Calculated properties

DFT-r2SCAN run on S-modified Cu(111) (1.5 S nm⁻² added to the bare surface), recoil ejection of CuS from the surface, kick along the outward normal to the group CuS as a whole with ligands that it shared with its neighbours, which has 9 Cu-Cu and 2 S-Cu bonds to the surface and whose Cu lies 1.60 Å below the highest atom, 0.66 nm² cell at 0 K finished: mean length of its Cu-Cu bonds to the surface before the kick = 2.55 Å, ⟨d(S-Cu)⟩ to the surface before the kick = 2.21 Å, pre-kick Cu-S bond length in the group = 2.22 Å, sum of Bader charges over the group's atoms prior to recoil = -0.47 e, atoms-in-molecules (AIM) charge on the kicked Cu before the impulse = 0.13 e, average Bader charge on the bonded Cu neighbours prior to recoil = 0.03 e